- a-SiO2 (4.1 OH/nm²), band of the C-C stretch of CH3 bonded to C (mixed with the rock of CH3 bonded to C; N-C stretch of CH3 bonded to N; the higher in wavenumber of 2 such; one mode per cell) at the reacting site after the step (O)2Hf(NEtMe)2* + H2O → (O)2Hf(NEtMe)(OH)* + HNEtMe (earlier: Hf(NEtMe)4 binds at O-H and loses NEtMe as HNEtMe, then the grafted group loses NEtMe as HNEtMe to another O-H), slab model with a cell area of 1.5 nm²: rev-vdW-DF2 (remark: such values missed their lab check in r2SCAN+rVV10; one small patch, and a learned potential made the glass; the product may have lower forms) harmonic frequency 1047 cm-1